First-principles data

At the a collision-limit estimate on CCSD(T)//PBE0-D3(BJ) level, the gas-phase reaction SnH2(C2H4) → SnH2 + C2H4 (remark: not checked against measurements) shows a log10(k∞,max/s⁻¹) at 200 °C of 11.3, a log10(k∞,max/s⁻¹) at 300 °C of 12.2 and a log10(k∞,max/s⁻¹) at 400 °C of 12.8.
According to a collision-limit estimate on CCSD(T)//PBE0-D3(BJ), the gas-phase reaction In(nPr)3 → In(nPr)2 + nPr (remark: not checked against measurements) has a log10(k∞,max/s⁻¹) at 200 °C of -6.8, a log10(k∞,max/s⁻¹) at 300 °C of -2.0 and a log10(k∞,max/s⁻¹) at 400 °C of 1.5.
At the a collision-limit estimate on PBE0-D3(BJ) level, the gas-phase reaction Sn(nBu)Cl3 → SnCl3 + nBu (remark: not checked against measurements) shows a log10(k∞,max/s⁻¹) at 200 °C of -9.4, a log10(k∞,max/s⁻¹) at 300 °C of -4.2 and a log10(k∞,max/s⁻¹) at 400 °C of -0.6.
At the a collision-limit estimate on PBE0-D3(BJ) level, the gas-phase reaction Ba(hfac)2 → Ba(hfac) + hfac (hfac: hexafluoroacetylacetonato) (remark: not checked against measurements) shows a log10(k∞,max/s⁻¹) at 200 °C of -30.6, a log10(k∞,max/s⁻¹) at 300 °C of -21.6 and a log10(k∞,max/s⁻¹) at 400 °C of -15.3.
At the a collision-limit estimate on PBE0-D3(BJ) level, the gas-phase reaction Ge(OH)4 → Ge(OH)3 + OH (remark: not checked against measurements) shows a log10(k∞,max/s⁻¹) at 200 °C of -27.8, a log10(k∞,max/s⁻¹) at 300 °C of -19.7 and a log10(k∞,max/s⁻¹) at 400 °C of -14.1.
According to a collision-limit estimate on ωB97M-V//PBE0-D3(BJ), the gas-phase reaction TeH(OSiMe3) → TeH + OSiMe3 (remark: not checked against measurements; spin-orbit coupling is treated only roughly) has a log10(k∞,max/s⁻¹) at 200 °C of -10.6, a log10(k∞,max/s⁻¹) at 300 °C of -5.7 and a log10(k∞,max/s⁻¹) at 400 °C of -2.3.
At the a collision-limit estimate on ωB97M-V//PBE0-D3(BJ) level, the gas-phase reaction SiF(NMe2)3 → Si(NMe2)3 + F (remark: not checked against measurements) shows a log10(k∞,max/s⁻¹) at 200 °C of -57.8, a log10(k∞,max/s⁻¹) at 300 °C of -44.6 and a log10(k∞,max/s⁻¹) at 400 °C of -35.4.
At the a collision-limit estimate on ωB97M-V//PBE0-D3(BJ) level, the gas-phase reaction SnH3(hmds) → SnH3 + hmds (hmds: bis(trimethylsilyl)amido) (remark: not checked against measurements) shows a log10(k∞,max/s⁻¹) at 200 °C of -17.4, a log10(k∞,max/s⁻¹) at 300 °C of -11.0 and a log10(k∞,max/s⁻¹) at 400 °C of -6.5.